DFT results

We ran rVV10 on Ti<sub>2</sub>Mo<sub>2</sub>S<sub>7</sub>Te (P3m1, No. 156) and found that its D(E) averaged from about 0.4 eV below to about 0.4 eV above E<sub>F</sub> is 0.378 states/eV per atom, its DOS spin polarization near E<sub>F</sub> is 14.25 % and its maximum local spin moment is 0.430 Bohr magnetons.
When a substitutional Nb impurity at the Ta site (11-fold site) in tantalum ruthenium boride TaRuB (Pmma, No. 51) (1 out of 12) is calculated with DFT (LDA) (remark: doubtful: the cells may differ in a second way, such as a distortion that only some of them made, so their differences needn't come from the stated change), the D(E) averaged from about 0.4 eV below to about 0.4 eV above E<sub>F</sub> is 0.490 states/eV per atom.
When a substitutional Cu impurity at the Rh site in MgScRhZn intermetallic (F-43m, No. 216) (1 out of 8) is calculated with hybrid DFT (HSE06), the D(E) averaged from about 0.4 eV below to about 0.4 eV above E<sub>F</sub> is 0.455 states/eV per atom.
When neutral antisite Sn on the La sublattice in lanthanum tin selenide LaSnSe (P4/nmm, No. 129) (calculated in a cell of 24 atoms) is calculated with hybrid DFT (HSE06), the D(E) averaged from about 0.4 eV below to about 0.4 eV above E<sub>F</sub> is 0.341 states/eV per atom.
When the barium copper phosphide Ba<sub>2</sub>Cu<sub>6</sub>P<sub>3</sub> (P-62m, No. 189) is calculated with DFT (r2SCAN), the D(E) averaged from about 0.4 eV below to about 0.4 eV above E<sub>F</sub> is 0.226 states/eV per atom.
We ran r²SCAN+rVV10 on a substitutional Cu impurity at the Ge site (site 2 of 3) in Ge<sub>3</sub>Sb<sub>2</sub>Se<sub>3</sub>Te<sub>3</sub> (Cm, No. 8) (1 out of 9) and found that its D(E) averaged from about 0.4 eV below to about 0.4 eV above E<sub>F</sub> is 0.209 states/eV per atom.
When neutral antisite Ge on the Au sublattice in calcium gold aluminum germanide CaAuAl<sub>4</sub>Ge<sub>2</sub> (R-3m, No. 166) (calculated in a cell of 32 atoms) is calculated with r²SCAN+SOC, the D(E) averaged from about 0.4 eV below to about 0.4 eV above E<sub>F</sub> is 0.128 states/eV per atom.
When Pd<sub>3</sub>Nb<sub>6</sub>S<sub>17</sub>Br (Cm, No. 8) is calculated with OFR2, the D(E) averaged from about 0.4 eV below to about 0.4 eV above E<sub>F</sub> is 0.181 states/eV per atom.
We ran DFT (r2SCAN) on a substitutional La impurity at the Y site in YCu<sub>3</sub>Al<sub>2</sub> intermetallic (Cmcm, No. 63) (1 out of 4) and found that its D(E) averaged from about 0.4 eV below to about 0.4 eV above E<sub>F</sub> is 0.391 states/eV per atom.
We ran WC on neutral antisite Ti on the In sublattice in TiFe<sub>4</sub>In intermetallic (F-43m, No. 216) (calculated in a cell of 24 atoms) (remark: doubtful) and found that its D(E) averaged from about 0.4 eV below to about 0.4 eV above E<sub>F</sub> is 0.861 states/eV per atom, its DOS spin polarization near E<sub>F</sub> is -6.48 %, its net spin magnetization integrated over the cell is 25.26 Bohr magnetons and its maximum local spin moment is 1.915 Bohr magnetons.
When a neutral vacant Pd site (next to 1 Ge and 11 Pd) in palladium germanide Pd<sub>8</sub>Ge (I4/mmm, No. 139) (calculated in a cell of 27 atoms) is calculated with DFT (PBEsol), the D(E) averaged from about 0.4 eV below to about 0.4 eV above E<sub>F</sub> is 1.060 states/eV per atom.
When neutral antisite N on the Zn sublattice in vanadium zinc nitride V<sub>2</sub>ZnN (P6<sub>3</sub>/mmc, No. 194) (calculated in a cell of 32 atoms) is calculated with DFT (PBEsol), the D(E) averaged from about 0.4 eV below to about 0.4 eV above E<sub>F</sub> is 0.635 states/eV per atom.
We ran r²SCAN+D3(BJ)-ATM+SOC on Ag<sub>4</sub>Au<sub>4</sub>Al intermetallic (Cm, No. 8) and found that its D(E) averaged from about 0.4 eV below to about 0.4 eV above E<sub>F</sub> is 0.284 states/eV per atom.
We ran DFT (r2SCAN) on neutral antisite Ti on the W sublattice (next to 2 Ti and 6 W) in Ti<sub>3</sub>W<sub>5</sub> intermetallic (C2/m, No. 12) (calculated in a cell of 24 atoms) and found that its D(E) averaged from about 0.4 eV below to about 0.4 eV above E<sub>F</sub> is 0.976 states/eV per atom.
We ran DFT (r2SCAN) on C substituting for P in HfRh6SiP3 (P-6) (11.1% C) and found that its D(E) averaged from about 0.4 eV below to about 0.4 eV above E<sub>F</sub> is 0.423 states/eV per atom.
We ran r²SCAN+rVV10 on the barium indium gallium germanide Ba<sub>2</sub>InGa<sub>3</sub>Ge<sub>4</sub> (P-4m2, No. 115) and found that its D(E) averaged from about 0.4 eV below to about 0.4 eV above E<sub>F</sub> is 0.318 states/eV per atom.
When the tantalum titanium oxide TaTi<sub>2</sub>O<sub>6</sub> (P4<sub>2</sub>/mnm, No. 136) is calculated with r²SCAN+D3(BJ)-ATM, the D(E) averaged from about 0.4 eV below to about 0.4 eV above E<sub>F</sub> is 0.283 states/eV per atom, the DOS spin polarization near E<sub>F</sub> is 72.41 % and the maximum local spin moment is 0.371 Bohr magnetons.
When a substitutional Ge impurity at the Al site in B2 cobalt aluminide (1 out of 16) is calculated with HISS, the D(E) averaged from about 0.4 eV below to about 0.4 eV above E<sub>F</sub> is 0.313 states/eV per atom.
When a neutral vacant Ta site in tantalum molybdenum silicide TaMo<sub>2</sub>Si<sub>6</sub> (C222, No. 21) (calculated in a cell of 36 atoms) is calculated with DFT (PBEsol), the D(E) averaged from about 0.4 eV below to about 0.4 eV above E<sub>F</sub> is 0.317 states/eV per atom.
We ran r²SCAN+SOC on a neutral vacant Pd site (14-fold site) in MgTi<sub>2</sub>Pd<sub>4</sub>Zn intermetallic (R-3m, No. 166) (calculated in a cell of 32 atoms) and found that its D(E) averaged from about 0.4 eV below to about 0.4 eV above E<sub>F</sub> is 0.759 states/eV per atom.
We ran DFT (r2SCAN) on a substitutional C impurity at the O site (site 6 of 7) in barium manganese oxide BaMn<sub>3</sub>O<sub>6</sub> (C2/m, No. 12) (1 out of 24) (remark: not the ground state) and found that its D(E) averaged from about 0.4 eV below to about 0.4 eV above E<sub>F</sub> is 0.115 states/eV per atom, its DOS spin polarization near E<sub>F</sub> is 97.35 %, its net spin magnetization integrated over the cell is 42 Bohr magnetons and its maximum local spin moment is 3.395 Bohr magnetons.
When V<sub>6</sub>Ge<sub>2</sub>P (P31m, No. 157) is calculated with OFR2, the D(E) averaged from about 0.4 eV below to about 0.4 eV above E<sub>F</sub> is 0.877 states/eV per atom.
We ran DFT (PBEsol) on a substitutional Mo impurity at the vanadium site (site 2 of 2) in ZrV<sub>2</sub> intermetallic (P6<sub>3</sub>/mmc, No. 194) (1 out of 24) and found that its D(E) averaged from about 0.4 eV below to about 0.4 eV above E<sub>F</sub> is 1.508 states/eV per atom.
When Al substituting for Ga in Hf5GaSb3 (P63/mcm) (1 in 4) is calculated with OFR2, the D(E) averaged from about 0.4 eV below to about 0.4 eV above E<sub>F</sub> is 0.413 states/eV per atom.
We ran r²SCAN+SOC on a neutral vacant W site (site 2 of 3) in W<sub>3</sub>Rh<sub>5</sub> intermetallic (Amm2, No. 38) (calculated in a cell of 32 atoms) and found that its D(E) averaged from about 0.4 eV below to about 0.4 eV above E<sub>F</sub> is 0.711 states/eV per atom.
When a substitutional P impurity at the As site in Sc<sub>4</sub>AsSe<sub>3</sub> (I4/mmm, No. 139) (1 out of 4) is calculated with DFT (r2SCAN), the D(E) averaged from about 0.4 eV below to about 0.4 eV above E<sub>F</sub> is 0.488 states/eV per atom.
We ran r²SCAN+rVV10 on a substitutional Cd impurity at the Zn site (site 2 of 3) in Ba<sub>2</sub>Au<sub>3</sub>Zn<sub>4</sub>Sn intermetallic (C222, No. 21) (1 out of 12) and found that its D(E) averaged from about 0.4 eV below to about 0.4 eV above E<sub>F</sub> is 0.476 states/eV per atom.
When a neutral Y vacancy (next to 3 Mg, 12 Rh and 1 Y) in MgY3Rh8 (Cm) (36-atom cell) is calculated with N12, the D(E) averaged from about 0.4 eV below to about 0.4 eV above E<sub>F</sub> is 0.881 states/eV per atom.
We ran HISS on a substitutional Ga impurity at the Au site (next to 2 Si) in barium gold silicide Ba<sub>2</sub>Au<sub>3</sub>Si (Pmm2, No. 25) (1 out of 12) and found that its D(E) averaged from about 0.4 eV below to about 0.4 eV above E<sub>F</sub> is 0.413 states/eV per atom.
When LaRh<sub>3</sub>In<sub>4</sub> intermetallic (Im-3m, No. 229) is calculated with DFT (r2SCAN), the D(E) averaged from about 0.4 eV below to about 0.4 eV above E<sub>F</sub> is 1.086 states/eV per atom.
We ran r²SCAN+SOC on a neutral vacant Sc site (next to 3 C) in Sc<sub>8</sub>C<sub>3</sub>Se<sub>4</sub>O (R-3m, No. 166) (calculated in a cell of 32 atoms) and found that its D(E) averaged from about 0.4 eV below to about 0.4 eV above E<sub>F</sub> is 0.163 states/eV per atom.
We ran DFT (r2SCAN) on MgNiPd<sub>3</sub>Ag<sub>4</sub> intermetallic (Imm2, No. 44) (remark: doubtful: a missing or small moment may come from starting with too little spin, or none) and found that its D(E) averaged from about 0.4 eV below to about 0.4 eV above E<sub>F</sub> is 0.667 states/eV per atom.